{"compound": "amorphous InGaZnO4 (cooled at 3 K/ps)", "system": "O atom (bonded to 1 Ga and 2 Zn; 2.82 Å from the defect) at an O vacancy holding two H (charge 0; as two H on metals; the missing O was bonded to 1 In, 1 Ga and 1 Zn; nearest metals Zn at 2.1 Å, In at 2.1 Å, Zn at 2.7 Å, Ga at 3.0 Å and Ga at 3.1 Å)", "method": "LAK on r2SCAN geometries", "remark": "such values missed their lab check; a learned potential made the glass", "¹⁷O quadrupole coupling constant (C_Q) [MHz]": 4.51}